Computed values

We ran GGA-PBEsol on the band of the O-C stretch of CH3 bonded to O (one mode per cell) at the reacting site after the step O-H* + SiMe3(OMe) → O-SiMe2(OMe)* + CH4 on a-SiO2 surface at a coverage of 4.1 OH/nm² (1.5 nm² supercell) (remark: not checked against measurements; one small patch, and a learned potential made the glass; the product may have lower forms) and found that its IR intensity per cell with the field normal to the surface is 0.7 km/mol.
We ran rev-vdW-DF2 on the band of the antisymmetric Hf-N stretch of NH2 bonded to Hf (mixed with the rock of NH2 bonded to Hf; the lower in wavenumber of 2 such; one mode per cell) at the reacting site after the step N-H* + N-Hf(NH2)3* → (N)2Hf(NH2)2* + NH3 (earlier: HfCl4 binds at N-H and loses Cl as HCl, then NH3 replaces the grafted group's Cl with NH2, releasing HCl (three times)) on β-Si3N4(0001) with 6.0 NH2/nm² and 6.0 NH/nm² (1.5 nm² supercell) (remark: not checked against measurements; the product may have lower forms) and found that its IR intensity per cell with the field normal to the surface is 2.2 km/mol.
We ran GGA-PBEsol on the band of the C-H stretch of CH2 bonded to C and N (the higher in wavenumber of 2 such; 3 modes per cell) at the reacting site after the step Si-H* + Hf(NEtMe)4 → Si-Hf(NEtMe)3* + HNEtMe on H/Si(111) at 1 ML coverage (one H atop each surface Si) (1.2 nm² supercell) (remark: not checked against measurements; the product may have lower forms) and found that its IR intensity per cell with the field normal to the surface is 2.8 km/mol.